Simulation summary

[r2SCAN+rVV10] W_Mo–H_ad complex in free-standing monolayer 2H-MoS2 (remark: a lower bound, as the guest's own compounds aren't counted; not checked against measurements): formation energy when neutral (Mo-rich, with W from bcc W and H from H2 gas) = 1.79 eV, formation energy when neutral (S-rich, with W from bcc W and H from H2 gas) = -0.99 eV
[hybrid DFT (HSE06)] Sc on W's site in free-standing monolayer 2H-WSe2 (remark: a lower bound, as the guest's own compounds aren't counted; not checked against measurements): formation energy when neutral (W-rich, with Sc from hcp Sc) = -0.36 eV, formation energy when neutral (Se-rich, with Sc from hcp Sc) = -2.31 eV
[hybrid DFT (HSE06)] C_S defect in freestanding single-layer 2H-WS2 at +2% biaxial strain (remark: not checked against measurements): formation energy when neutral (from graphite and α-S) = 3.94 eV